CuAu2AsTe4 (I-42m)
functional: the Boltzmann equation for a metal (on r²SCAN's electron-phonon coupling, with PBEsol's spin-orbit correction)
r2SCAN electron mean free path at room temperature, including any spin-orbit correction: 2.7 nm
phonon contribution to the electrical resistivity at room temperature at the r2SCAN level, with any spin-orbit coupling (SOC) correction included: 170.32 μΩ-cm
line resistivity at 8 nm linewidth and 300 K (square cross-section, r2SCAN with any spin-orbit coupling correction): 199.2 μΩ-cm
Drude transport lifetime τtr at room temperature: 6.27 fs
r2SCAN electrical resistivity anisotropy ratio (max/min, including any SOC correction): 1.28
lowest principal value of ρe-ph at room temperature from r2SCAN with any correction for spin-orbit interaction: 158.02 μΩ-cm

PaCl4F (I4/m)
functional: DD-RSH-CAM with spin-orbit coupling
computed bandgap difference (lowest direct − fundamental, DD-RSH-CAM): 0.12 eV

Ca4Bi2O9 (P-3c1)
functional: r²SCANh
computed bandgap: 3.02 eV

Hf4BN3 (C2/m)
functional: r²SCAN
formation energy from the elements: -1.65 eV atom⁻¹